Calculated properties

Tb16ZnP15 (Im-3m) | DFT-r2SCAN (remark: 4f moments left out; the magnetic order is undecided) | maximum on-site magnetic moment 0.30 Bohr magnetons | μ_0M 0.03 T | absolute spin polarisation at the Fermi level 24 %